1. amorphous InGaZnO4 (cooled at 3 K/ps), Ga atom (bonded to 4 O at 1.82 to 1.86 Å), defect-free, quenched sample 4: r²SCAN with semicore states (remark: such values missed their lab check; a learned potential made the glass; the sign means little, as η is near 1) quadrupole coupling C_Q of ⁷¹Ga -15.9 MHz